DFT results

tetragonal Al<sub>6</sub>VTa (space group P4/mmm), Ti dopant on a Ta site (Ti<sub>Ta</sub>), 1 of 4 replaced by DFT (r2SCAN) -> substitution energy -0.31 eV
cubic ZnNi<sub>4</sub>U (space group F-43m), Al dopant on a Ni site (AlNi), 1 of 16 replaced by MACE-MPA-0 (machine-learned potential) -> substitution energy -0.08 eV
tetragonal Ir<sub>2</sub>Ta (space group I4<sub>1</sub>/amd), (001) facet, 12.0 Å thick by vdW-DF-cx -> calculated band-gap energy 0.00 eV
orthorhombic ZnTi<sub>2</sub>N (space group Cmcm) by DFT-PBEsol -> V/N 12.3 Å3/atom
tetragonal RhIrW<sub>2</sub> (space group I4/mmm), (100) facet, 3.9 Å thick by hybrid DFT (HSE06) -> electronic DOS in a window of about ±0.2 eV centered on the Fermi energy 0.570 states/eV per atom
Mg2Ir3Zn3 (space group Amm2), neutral Ir vacancy (site 1 of 2), 24-atom cell by DFT (r2SCAN) -> electronic DOS in a window of about ±0.4 eV centered on the Fermi energy 0.415 states/eV per atom
Ti2InN (space group R3m), neutral H interstitial, 28-atom cell by DFT (LDA) -> electronic DOS in a window of about ±0.4 eV centered on the Fermi energy 0.512 states/eV per atom
tetragonal NiCo<sub>8</sub> (space group I4/mmm), neutral Ni-on-Co antisite defect (NiCo) (next to 10 Co and 2 Ni), supercell size: 27 atoms by DFT (r2SCAN) -> mean radial shift ⟨Δr⟩ of the defect's first neighbours (negative if inward) 0.001 Å, maximum change in position of a host atom 0.008 Å